Computed values

Within GGA-PBEsol, tetragonal molybdenum digermanide (+1.6% [001] uniaxial strain, lateral dimensions fixed) is found to have a lowest optical phonon frequency at Γ (imaginary shown as negative) of 188.4 cm-1.
monoclinic Li1 Pt5 (space group C2/m) was studied in BEEF-vdW (remark: doubtful: it includes the strain energy of another functional's geometry), where its ΔH_f equals -0.23 eV atom⁻¹.
Within GGA-PBEsol, monoclinic Al1 Ga3 N1 P1 Sb2 (space group Pm) is found to have a ΔH_f of -0.19 eV atom⁻¹.
tetragonal Br5 F1 Pt1 Tl2 (space group I4mm) was studied in GGA-PBEsol (remark: without LO-TO splitting), where its ω_max(Γ) equals 501 cm-1.